Calculated properties

We ran optB86b-vdW on a parallel bilayer of WS2 in AbA BcB stacking (under a vertical pressure of 1 GPa, sites lettered from the bottom, anions in capitals) (remark: not checked against measurements) and found that its change in electrostatic potential from the bottom vacuum to the top vacuum is -73.0 mV, its interlayer C-mode frequency (rigid-layer approximation) is 20.2 1/cm, its LB mode frequency (rigid-layer approximation) is 34.7 1/cm, its splitting between the two highest valence bands at K is 83 meV and its average electrostatic potential at the top-layer atoms relative to the bottom-layer atoms is -71.8 mV.